According to PBE, SrCa3Pb2Ti2O12 (P-4) has an average electron effective mass of 0.40 m_e.
According to PBE, HfPt2Se6 (C2/m) (remark: doubtful: the gap is so narrow that the bands may be inverted) has an average electron effective mass of 0.31 m_e.
At the PBEsol level, YF3 (yttrium fluoride) (Pm-3m, no. 221) shows an average electron effective mass of 0.65 m_e.
According to PBE, In2Sc5N7 (C2/m) has an average electron effective mass of 0.46 m_e.